Sr2MgAu3Al4 (P-4m2, tetragonal), neutral aluminum vacancy defect (Vac_{Al}) (site 2 of 3), supercell of 30 atoms | r²SCAN | avg. 1NN radial relaxation around the defect (+ outward, − inward): 0.038 Å | largest atomic shift in the host crystal: 0.188 Å
WMn2 (Fd-3m, cubic), neutral tungsten vacancy defect (Vac_{W}), supercell of 24 atoms | r²SCAN | avg. 1NN radial relaxation around the defect (+ outward, − inward): -0.046 Å | largest atomic shift in the host crystal: 0.063 Å
SrYAgSe3 (C2/m, monoclinic), neutral silver vacancy defect (Vac_{Ag}), supercell of 36 atoms | r²SCAN | avg. 1NN radial relaxation around the defect (+ outward, − inward): -0.056 Å | largest atomic shift in the host crystal: 0.602 Å
RuSbP (Pmn21), neutral Sb vacancy, 24-atom cell | r²SCAN | avg. 1NN radial relaxation around the defect (+ outward, − inward): 0.180 Å | largest atomic shift in the host crystal: 0.303 Å
CaAuBi (Cmc21, orthorhombic), neutral gold vacancy defect (Vac_{Au}), supercell of 24 atoms | r²SCAN | avg. 1NN radial relaxation around the defect (+ outward, − inward): -0.102 Å | largest atomic shift in the host crystal: 0.274 Å
Sc2ZrAl5 (I4/mmm, tetragonal), neutral zirconium vacancy defect (Vac_{Zr}), supercell of 32 atoms | r²SCAN | avg. 1NN radial relaxation around the defect (+ outward, − inward): -0.070 Å | largest atomic shift in the host crystal: 0.087 Å
CaPd2P2 (P2/m, monoclinic), neutral calcium vacancy defect (Vac_{Ca}), supercell of 30 atoms | r²SCAN | avg. 1NN radial relaxation around the defect (+ outward, − inward): -0.011 Å | largest atomic shift in the host crystal: 0.038 Å
CaPtAs (P-6m2, hexagonal), neutral calcium vacancy defect (Vac_{Ca}), supercell of 24 atoms | r²SCAN | avg. 1NN radial relaxation around the defect (+ outward, − inward): -0.009 Å | largest atomic shift in the host crystal: 0.039 Å